Calculated properties

We ran HSE06 ΔSCF on r2SCAN+rVV10 geometries on an N atom (in C6H18N3Sn; bonded to 2 C and Sn) of the adsorbed product of the step O-H* + Sn(NMe2)4 → O-Sn(NMe2)3* + HNMe2 on α-cristobalite SiO2(101) surface with 4.9 single silanol groups per nm² (coverage 0.61 per nm²) (remark: its lab check passed, but had no case like this; the product may have lower forms) and found that its N 1s binding energy (referenced to the vacuum level of the adsorbate-free surface, calibrated to one measured line) is 404.28 eV.
When a surface N atom (bonded to H and Si, and to C of the adsorbate; donating an H bond to N; 0.6 Å below the adsorbate-free surface's top heavy atom) beside reacted hexafluorobutadiene (split into C4F5 (on N) and F (on Si)) on a-Si3N4 with 4.3 NH2/nm² and 4.3 NH/nm² (coverage 0.86 per nm²) is calculated with r2SCAN ΔSCF on r2SCAN+rVV10 geometries (remark: its lab check passed, but had no case like this; one small patch, and a learned potential made the glass; the surface is metastable, as it has a lower form; other products may be lower), the N 1s binding energy (referenced to the vacuum level of the adsorbate-free surface, calibrated to one measured line) is 402.67 eV, the N 1s CLS relative to the substrate component is 1.65 eV, the N 1s initial-state shift vs. the substrate line is 1.19 eV and the N 1s core-level shift from the substrate line (final-state part only) is 0.46 eV.